YPb in Cmcm by HSE06 hybrid DFT → computed band gap 0.0 eV
cubic Sr2TiGeO6 in Fm-3m, cubic by HSE06 hybrid DFT → computed smallest direct gap 4.461 eV